Si, Al_Si-S_Si associate, charge 0, spin 1/2, about Cs symmetry, nucleus: Si with 4 Si at 2.35 to 2.36 Å, 3.65 Å from the atom with the most spin, mean of 2 alike by r2SCAN on HSE06 geometries (remark: the isotropic part lacks core polarization) → ²⁹Si isotropic hf coupling (Axx + Ayy + Azz)/3 -32.3 MHz, b(²⁹Si) (A∥ = a + 2b) -2.03 MHz
gaseous Sb(SiMe3), name: (trimethylsilyl)antimony by ωB97M-V//ωB97X-D3(BJ) → Sb 5p contribution to the orbital from which the electron is removed in vertical ionisation 94 %, RMS radius of the vertically ionized orbital 1.8 Å